KTlInBr3 (Imm2) by vdW-DF3-opt1 -> ΔH_mix relative to KTl₂Br₃ (Immm) and KIn₂Br₃ (Immm) 0.056 meV/atom